DFT results

Q: What does DFT (PBEsol) give for NbPtNi2Si4 (Pm)?
A: The avg. NN distance at the Nb site (16 neighbors) is 3.018 Å.